First-principles data

r²SCAN+rVV10 predicts that Y4AsSe3 (space group I4/mmm) has an elongation of the equilibrium shape of 1, a flatness of the equilibrium shape of 1.03, a mean surface energy of the equilibrium shape of 0.79 J/m², a formation energy of a 5 nm particle of -1.857 eV per atom and a share of the equilibrium shape on {001} of 33.7 %.
r2SCAN meta-GGA gives Ga2Y (space group P6/mmm) an elongation of the equilibrium shape of 1, a flatness of the equilibrium shape of 1.09, a mean surface energy of the equilibrium shape of 1.15 J/m², a formation energy of a 5 nm particle of -0.577 eV per atom and a sphericity of the equilibrium shape of 0.91.
r2SCAN meta-GGA predicts that Ni5Pd7 (space group C2/m) has an elongation of the equilibrium shape of 1.01, a flatness of the equilibrium shape of 1.04, a share of the equilibrium shape on its main form of face of 35 %, a mean surface energy of the equilibrium shape of 1.63 J/m², a formation energy of a 5 nm particle of 0.192 eV per atom and a sphericity of the equilibrium shape of 0.92.
r2SCAN meta-GGA gives A15 Mo3Ge (space group Pm-3n) an elongation of the equilibrium shape of 1, a flatness of the equilibrium shape of 1, a share of the equilibrium shape on its main form of face of 43 %, a mean surface energy of the equilibrium shape of 2.51 J/m², a formation energy of a 5 nm particle of 0.135 eV per atom and a sphericity of the equilibrium shape of 0.97.
r²SCAN+rVV10 predicts that AgSbTe2 (silver antimony telluride) (space group R-3m) (remark: with most of the surface rearranged) has an elongation of the equilibrium shape of 1.16, a flatness of the equilibrium shape of 1, a mean surface energy of the equilibrium shape of 0.406 J/m², a formation energy of a 5 nm particle of -0.011 eV per atom and a sphericity of the equilibrium shape of 0.95.
r²SCAN+rVV10 predicts that Sc5CuSe4 (space group I4/m) has an elongation of the equilibrium shape of 1.03, a flatness of the equilibrium shape of 1, a share of the equilibrium shape on its main form of face of 42 %, a mean surface energy of the equilibrium shape of 0.88 J/m², a formation energy of a 5 nm particle of -1.361 eV per atom and a sphericity of the equilibrium shape of 0.848.
r2SCAN meta-GGA gives Sc2Ta2C3 (space group C2/m) an elongation of the equilibrium shape of 1.1, a flatness of the equilibrium shape of 1.05, a share of the equilibrium shape on its main form of face of 62 %, a mean surface energy of the equilibrium shape of 1.895 J/m², a formation energy of a 5 nm particle of -0.499 eV per atom and a sphericity of the equilibrium shape of 0.83.
r²SCAN+rVV10 predicts that VTe (space group P4/nmm) has an elongation of the equilibrium shape of 1, a flatness of the equilibrium shape of 2.85, a share of the equilibrium shape on its main form of face of 60 % and a mean surface energy of the equilibrium shape of 0.33 J/m².
r2SCAN meta-GGA gives TaGaBa4O8 (space group Cmmm) an elongation of the equilibrium shape of 1.097, a flatness of the equilibrium shape of 1.48, a share of the equilibrium shape on its main form of face of 43 %, a mean surface energy of the equilibrium shape of 0.70 J/m², a formation energy of a 5 nm particle of -2.888 eV per atom and a sphericity of the equilibrium shape of 0.86.
r2SCAN meta-GGA gives CsZnF4 (space group C2/c) an elongation of the equilibrium shape of 1.08, a flatness of the equilibrium shape of 1.07, a share of the equilibrium shape on its main form of face of 26 %, a mean surface energy of the equilibrium shape of 0.25 J/m², a formation energy of a 5 nm particle of -2.328 eV per atom and a sphericity of the equilibrium shape of 0.88.
r2SCAN meta-GGA gives Sn2Hf5 (space group Cmcm) an elongation of the equilibrium shape of 1.01, a flatness of the equilibrium shape of 1.34, a mean surface energy of the equilibrium shape of 1.447 J/m², a formation energy of a 5 nm particle of -0.018 eV per atom and a sphericity of the equilibrium shape of 0.89.
r²SCAN+rVV10 gives Bi7Pd2Ba3 (space group Cmmm) an elongation of the equilibrium shape of 1.11, a flatness of the equilibrium shape of 1.05, a share of the equilibrium shape on its main form of face of 38 %, a mean surface energy of the equilibrium shape of 0.562 J/m², a formation energy of a 5 nm particle of -0.533 eV per atom and a sphericity of the equilibrium shape of 0.95.